Formula	Symmetry	Functional	Lowest optical phonon frequency at Γ (imaginary shown as negative) [cm^-1]
Hg2AsBr	P3m1, #156	optB88-vdW	21.12